Simulation summary

MoSi2 (I4/mmm), silicon atoms randomly occupying molybdenum lattice sites, 10% of Mo sites, equivalent to 3.2 per 100 total lattice sites by DFT (PBEsol) -> typical nearest-neighbor distance d(Mo–Mo) 3.18 angstrom, typical nearest-neighbor distance from Mo to Si 2.58 angstrom, typical nearest-neighbor distance d(Si–Si) 2.57 angstrom